Simulation summary

Compound	Symmetry	Method	Remark	Result
InGaSe₂	P6̄m2	PBE+D3	-	calculated lowest direct band-gap energy E_dir 0.399 eV
Cd₂VO₄	P4₃22	PBE+U	-	E_form -1.85 eV per atom
RbNbN₂	R3̄m	PBE0@PBE	-	calculated lowest direct band-gap energy E_dir 3.127 eV
4H-Ag	P63/mmc	PBEsol	without LO-TO splitting	top zone-centre optical mode 178 cm^-1